Calculated properties

According to r²SCAN, ordered BiSb2O4Br0.5Cl0.5 (I4/mmm, #139) has a Debye temperature from elastic constants of 299.7 K.

According to PET-MAD-S 1.6+D3(BJ) (machine-learned potential), AsIn3PSb (Pm, #6) has a Debye temperature from elastic constants of 230.0 K.